Computed values

hybrid DFT (HSE06) run on IrRu5Ti8 [P1, triclinic] (remark: doubtful: the average over energy may be far from the value at the Fermi level itself, and can even change the other way) finished: DOS near E_F (about ±0.4 eV) = 0.520 states/eV per atom
hybrid DFT (HSE06) run on Pd4Si [Fdd2, orthorhombic], Ge dopant on a Si site (Ge_Si), Ge doping level: 25% finished: DOS near E_F (about ±0.4 eV) = 0.311 states/eV per atom
DFT (PBEsol) run on CoGaPdTi [I-4m2, tetragonal], Zn dopant on a Ga site (Zn_Ga), 1-in-8 replacement finished: DOS near E_F (about ±0.4 eV) = 0.513 states/eV per atom
rMS-RPBEl run on ordered Hf0.5Zr0.5Se1.25Te0.75 [P3m1, trigonal], neutral Se vacancy (V_Se) (site 5 of 5), 36 atoms/cell finished: DOS near E_F (about ±0.4 eV) = 0.339 states/eV per atom
SCAN run on Ge4Ir [P3121, trigonal], Y dopant on an Ir site (Y_Ir), 1-in-6 replacement finished: DOS near E_F (about ±0.4 eV) = 0.298 states/eV per atom
HSE12s run on triiron aluminide [Fm-3m, cubic], Pb dopant on an Al site (Pb_Al), Pb doping level: 25% finished: DOS near E_F (about ±0.4 eV) = 0.396 states/eV per atom, spin polarization ratio near the Fermi energy = -40.04 %, net μ_spin per cell = 35.68 Bohr magnetons, highest spin magnetic moment among all atomic sites = 3.229 Bohr magnetons
MS0 run on AuCo4Ti [F-43m, cubic], Pt dopant on an Au site (Pt_Au), 1-in-4 replacement (remark: doubtful) finished: DOS near E_F (about ±0.4 eV) = 0.809 states/eV per atom, spin polarization ratio near the Fermi energy = -46.77 %, net μ_spin per cell = 21.74 Bohr magnetons, highest spin magnetic moment among all atomic sites = 1.740 Bohr magnetons
DFT (r2SCAN) run on Br4KOOs, Ba dopant on a K site (Ba_K) in a sheet, 1-in-4 replacement finished: DOS near E_F (about ±0.4 eV) = 0.541 states/eV per atom, spin polarization ratio near the Fermi energy = -6.79 %, highest spin magnetic moment among all atomic sites = 0.128 Bohr magnetons
OFR2 run on Mo2P3 [Amm2, orthorhombic] finished: DOS near E_F (about ±0.4 eV) = 0.221 states/eV per atom
DFT (r2SCAN) run on ordered SnS0.75Se0.75Te0.5 [Pm, monoclinic] finished: DOS near E_F (about ±0.4 eV) = 0.189 states/eV per atom
MGGAC run on Al3Ta4 [P6/mmm, hexagonal] finished: DOS near E_F (about ±0.4 eV) = 0.678 states/eV per atom
hybrid DFT (HSE06) run on As4La3Pd4Sr [C2/m, monoclinic] finished: DOS near E_F (about ±0.4 eV) = 0.188 states/eV per atom, LaPdAs–SrPdAs mixing energy (P63/mmc endmembers as reference) = -12.12 meV per atom